Calculated properties

## Ba3(BO3)2 in R-3c
HSE06 results
ε_inf: 3.00
refractive index (RI): 1.73
birefringence δ: 0.141
sub-bandgap reflectance: 0.072
electronic polarizability: 16.9 Å³ per formula unit
measured: Ba3(BO3)2 (phase not stated): refractive index = 1.768 (at 589 nm, greatest principal value)